Computed values

formula	space group	case	functional	remark	result
Au2 Sn1 U1	R-3m	Ga_Sn center, 1 in every 8 substituted	DFT (r2SCAN)	doubtful: the cells may be in different spin or electronic states, so their differences needn't come from the stated change	density of states within about 0.4 eV of the Fermi energy 0.598 states/eV per atom; largest local magnetic moment (spin contribution) 2.534 μB
triclinic iridium ditelluride	P-1	Sb_Te center (site 3 of 5), 1 in every 30 substituted	DFT (LDA)	-	density of states within about 0.4 eV of the Fermi energy 0.457 states/eV per atom
Zr2TaNb3N2	Imma	-	hybrid DFT (HSE06)	-	density of states within about 0.4 eV of the Fermi energy 0.512 states/eV per atom; ZrNb2N–ZrTa2N mixing energy (P4/nmm endmembers as reference) -2.127 meV atom⁻¹
Hf3Zr2N4	C2/m	C substituting for N (next to 5 Hf and 1 Zr), 25% C	v2-sregTM	-	density of states within about 0.4 eV of the Fermi energy 0.366 states/eV per atom
Fe6Ga2B	P-62m	-	HISS	-	density of states within about 0.4 eV of the Fermi energy 0.191 states/eV per atom; spin polarisation in the vicinity of the Fermi level -36.78 %; largest local magnetic moment (spin contribution) 2.961 μB
Ag1 Cu1 Li2 O4	Pmm2	-	hybrid DFT (HSE06)	-	density of states within about 0.4 eV of the Fermi energy 0.234 states/eV per atom
Ag13 In3	Amm2	Hg_In center (next to 11 Ag and 1 In), 1 in every 6 substituted	HISS	doubtful	density of states within about 0.4 eV of the Fermi energy 0.221 states/eV per atom
Ba2 Cu6 P3	P-62m	Ca_Ba center, 1 in every 6 substituted	r2SCAN+SOC	-	density of states within about 0.4 eV of the Fermi energy 0.204 states/eV per atom